Calculated properties

At the PBEsol ΔSCF on r2SCAN+rVV10 geometries level, a surface Rh atom (bonded to 9 Rh, and to Cl and W of the adsorbate; 0.1 Å above the adsorbate-free surface's top heavy atom; one of 2 alike) beside the adsorbed product of the step WCl5 → WCl4* + Cl* on clean (111) surface of rhodium (coverage = 1.01/nm2) (remark: its lab check passed, but had no case like this; the product may have lower forms) shows an E$_B$(Rh 3d5/2) (E$_F$ = 0, calibrated to one experimental line) of 306.99 eV and a ΔBE(Rh 3d5/2) vs. the substrate peak of -0.23 eV.